Calculated properties

With PBE+D3(BJ), we obtain for WMoS2Se2 (space group P3m1) (+2% biaxial strain in the (0001) plane) a frequency of the lowest Γ-point optical mode (negative values denote imaginary frequencies) of 18.06 cm-1.

With PBE, we obtain for Na3ScCl6 (space group P21/c) (-1.6% biaxial strain in the (001) plane) a frequency of the lowest Γ-point optical mode (negative values denote imaginary frequencies) of 36.37 cm-1 and an average ε_∞ of 2.888.

With PBE, we obtain for trigonal CdSnNSb (space group P3m1, no. 156) a frequency of the lowest Γ-point optical mode (negative values denote imaginary frequencies) of 47.57 cm-1.

Calculations on AlCNi3 (space group Pm-3m) with PBE yield a frequency of the lowest Γ-point optical mode (negative values denote imaginary frequencies) of 103.8 cm-1.

Calculations on rhombohedral ZnAl (space group R3̄m, no. 166) (on the lattice of CdAl) with PET-MAD-S 1.6 (machine-learned potential) (remark: doubtful: it relaxed to a cell whose proportions differ from the given one's by over 8%) yield a frequency of the lowest Γ-point optical mode (negative values denote imaginary frequencies) of 66.44 cm-1.

With PBE, we obtain for trigonal YLuO₃ (space group P3m1, no. 156) (+3% biaxial strain in the (0001) plane, other dimensions held) a frequency of the lowest Γ-point optical mode (negative values denote imaginary frequencies) of 105.8 cm-1, an average ε_∞ of 4.472, a directionally averaged long-wavelength refractive index of 2.115 and a linear birefringence (e-ray index minus o-ray index) of -0.026.

With PBEsol, we obtain for w-BN (space group P63mc) (+1.5% biaxial strain in the (0001) plane, other dimensions held) a frequency of the lowest Γ-point optical mode (negative values denote imaginary frequencies) of 466.9 cm-1 and an average ε_∞ of 4.601. In experiments on unstrained BN (zincblende, F-43m), the electronic permittivity is 4.46 (300 K).

Calculations on orthorhombic perovskite barium titanium oxide (-1.5% uniaxial strain along [010]) with PBEsol yield a frequency of the lowest Γ-point optical mode (negative values denote imaginary frequencies) of -138.8 cm-1, an average ε_∞ of 6.170 and a directionally averaged long-wavelength refractive index of 2.484. In experiments on unstrained BaTiO3 (P4mm), the electronic permittivity is 5.8 (square of refractive index). In experiments on unstrained BaTiO3 (orthorhombic, Amm2), the refractive index is 2.395 (at 589 nm, least principal value).

With MACE-MPA-0 (machine-learned potential), we obtain for RuCo2PtSi8 (space group Pmmm) a frequency of the lowest Γ-point optical mode (negative values denote imaginary frequencies) of 53.72 cm-1.

Calculations on CuPt-ordered InGaAs2 (space group R3m) with PBE yield a frequency of the lowest Γ-point optical mode (negative values denote imaginary frequencies) of 48.78 cm-1.

Calculations on orthorhombic LiInSnO₄ (space group Pmc2₁, no. 26) with MACE-MPA-0 (machine-learned potential) yield a frequency of the lowest Γ-point optical mode (negative values denote imaginary frequencies) of 42.85 cm-1.

Calculations on anti-CdCl2-type cesium monoxide with LDA yield a frequency of the lowest Γ-point optical mode (negative values denote imaginary frequencies) of 54.31 cm-1.